formula & system & functional & remark & BE(Ir 4f7/2) relative to the Fermi edge with single-line experimental calibration [eV] & Ir 4f7/2 chemical shift referenced to the substrate's own Ir 4f7/2 line [eV] & ΔBE_initial(Ir 4f7/2) vs. substrate peak [eV] & relaxation contribution to the Ir 4f7/2 chemical shift with respect to the substrate peak [eV] \\
\hline
Ir(111) (clean surface) & surface Ir atom (bonded to 9 Ir, and to C and Co of the adsorbate; 0.3 Å above the adsorbate-free surface's top heavy atom; one of 2 alike) beside reacted dicobalt hexacarbonyl tert-butylacetylene (split into C10H9Co2O4 (on Ir), 2 × CO (on Ir) and H (on Ir)), coverage 0.63 per nm² & r2SCAN ΔSCF on r2SCAN+rVV10 geometries & its lab check passed, but had no case like this; other products may be lower & 61.07 & 0.26 & -0.05 & 0.31 \\